Calculated properties

Task: estimate the rev-vdW-DF2 result for the reaction Hf(CpH)(NH2)CpCl* → Hf(CpH)(NH2)(Cp)* + Cl* on Hf/N-terminated HfN(100).
Answer: length of the breaking Hf-Cl bond in the transition state 3.47 angstrom, ν_imag of the transition state (magnitude, slab frozen) 39 1/cm, total net Bader charge of the adsorbed species in the TS geometry -1.07 e and change in forward activation energy on including zero-point energy -0.04 eV